Calculated properties

According to r2SCAN+rVV10, Cu2RuO5 [P4mm] has an electron density-of-states effective mass of 2.3 mₑ, an effective density of states for electrons at room temperature of 8.8e+19 per cm³, an energy difference from the first conduction band to the next with the same spin of 1.07 eV, a hole effective mass mh* of 0.53 mₑ, a density-of-states mass md* for holes of 2.1 mₑ and a Nv at room temperature of 7.7e+19 per cm³.

At the r2SCAN meta-GGA level, Rb2HAsO4·2H2O [P21/c] shows an electron density-of-states effective mass of 0.51 mₑ, an effective density of states for electrons at room temperature of 9.2e+18 per cm³, an energy separation to the next conduction band of 0.63 eV, a hole effective mass mh* of 37 mₑ, a density-of-states mass md* for holes of 19 mₑ and a Nv at room temperature of 2.1e+21 per cm³.

At the r2SCAN meta-GGA level, Be2Sn2As3P [C2] shows an electron density-of-states effective mass of 0.69 mₑ, an effective density of states for electrons at room temperature of 1.4e+19 per cm³, an energy separation to the next conduction band of 0.05 eV, a hole effective mass mh* of 0.34 mₑ, a density-of-states mass md* for holes of 0.70 mₑ and a Nv at room temperature of 1.5e+19 per cm³.

At the r2SCAN+U level, U3O7S [Pm] shows an electron density-of-states effective mass of 24 mₑ, an effective density of states for electrons at room temperature of 3e+21 per cm³, an energy difference from the first conduction band to the next with the same spin of 0.02 eV, a density-of-states mass md* for holes of 22 mₑ, a Nv at room temperature of 2.6e+21 per cm³ and an energy separation to the next valence band of the same spin of 0.19 eV.

At the r2SCAN meta-GGA level, RbHS2O7 [P21/c] shows an electron density-of-states effective mass of 0.64 mₑ, an effective density of states for electrons at room temperature of 1.3e+19 per cm³, an energy separation to the next conduction band of 0.57 eV, a density-of-states mass md* for holes of 21 mₑ, a Nv at room temperature of 2.4e+21 per cm³ and an energy offset between the first and second valence bands of 0.00 eV.

At the r2SCAN+rVV10 level, K2CuAuBr6 [I4/mmm] shows an electron density-of-states effective mass of 1.6 mₑ, an effective density of states for electrons at room temperature of 5.1e+19 per cm³, an energy separation to the next conduction band of 2.73 eV, a hole effective mass mh* of 0.26 mₑ, a density-of-states mass md* for holes of 0.87 mₑ and a Nv at room temperature of 2e+19 per cm³.

According to r2SCAN+rVV10, Cs4US4 [I-42m] has an electron density-of-states effective mass of 16 mₑ, an effective density of states for electrons at room temperature of 1.6e+21 per cm³, an energy difference from the first conduction band to the next with the same spin of 0.11 eV, an opposite-spin CB edge relative to the overall CB minimum of 0.86 eV, a hole effective mass mh* of 29 mₑ and a density-of-states mass md* for holes of 13 mₑ.

According to r2SCAN meta-GGA, LaAg2O4 [I41/a] has an electron density-of-states effective mass of 3.8 mₑ, an effective density of states for electrons at room temperature of 1.8e+20 per cm³, an energy difference from the first conduction band to the next with the same spin of 0.12 eV, a hole effective mass mh* of 13 mₑ, a density-of-states mass md* for holes of 14 mₑ and a Nv at room temperature of 1.3e+21 per cm³.

At the r2SCAN meta-GGA level, Na6Hf2O7 [P-1] shows an electron density-of-states effective mass of 0.61 mₑ, an effective density of states for electrons at room temperature of 1.2e+19 per cm³, an energy separation to the next conduction band of 2.37 eV, a hole effective mass mh* of 7.3 mₑ, a density-of-states mass md* for holes of 15 mₑ and a Nv at room temperature of 1.5e+21 per cm³.

At the r2SCAN+rVV10 level, C18H30CoN8O10 [P-1] shows an electron density-of-states effective mass of 6.0 mₑ, an effective density of states for electrons at room temperature of 3.7e+20 per cm³, an energy difference from the first conduction band to the next with the same spin of 0.04 eV, an opposite-spin CB edge relative to the overall CB minimum of 0.07 eV, a density-of-states mass md* for holes of 17 mₑ and a Nv at room temperature of 1.7e+21 per cm³.

At the r2SCAN+rVV10 level, BiThNSe2 [P4/nmm] shows an electron density-of-states effective mass of 0.88 mₑ, an effective density of states for electrons at room temperature of 2.1e+19 per cm³, an energy separation to the next conduction band of 0.00 eV, a hole effective mass mh* of 1.5 mₑ, a density-of-states mass md* for holes of 2.7 mₑ and a Nv at room temperature of 1.1e+20 per cm³.

At the r2SCAN+rVV10 level, InS [R-3m] shows an electron density-of-states effective mass of 0.18 mₑ, an effective density of states for electrons at room temperature of 1.9e+18 per cm³, an energy separation to the next conduction band of 1.76 eV, a hole effective mass mh* of 0.42 mₑ, a density-of-states mass md* for holes of 0.89 mₑ and a Nv at room temperature of 2.1e+19 per cm³.

At the r2SCAN+rVV10 level, LiGeBr3 [R3c] shows an electron density-of-states effective mass of 4.7 mₑ, an effective density of states for electrons at room temperature of 2.5e+20 per cm³, an energy separation to the next conduction band of 0.00 eV, a hole effective mass mh* of 0.77 mₑ, a density-of-states mass md* for holes of 0.74 mₑ and a Nv at room temperature of 1.6e+19 per cm³.

According to r2SCAN+U, KMoF4 [P-1] has an electron density-of-states effective mass of 3.5 mₑ, an effective density of states for electrons at room temperature of 1.7e+20 per cm³, an energy difference from the first conduction band to the next with the same spin of 0.34 eV, a hole effective mass mh* of 5.9 mₑ, a density-of-states mass md* for holes of 12 mₑ and a Nv at room temperature of 1e+21 per cm³.

According to r2SCAN meta-GGA, perovskite-type CdGeO3 has an electron density-of-states effective mass of 0.23 mₑ, an effective density of states for electrons at room temperature of 2.7e+18 per cm³, an energy separation to the next conduction band of 2.53 eV, a hole effective mass mh* of 1.9 mₑ, a density-of-states mass md* for holes of 1.9 mₑ and a Nv at room temperature of 6.8e+19 per cm³.

According to r2SCAN+U, CoMnO4 [C2/c] has an electron density-of-states effective mass of 4.1 mₑ, an effective density of states for electrons at room temperature of 2.1e+20 per cm³, an energy difference from the first conduction band to the next with the same spin of 0.22 eV, a hole effective mass mh* of 4.8 mₑ, a density-of-states mass md* for holes of 9.1 mₑ and a Nv at room temperature of 6.9e+20 per cm³.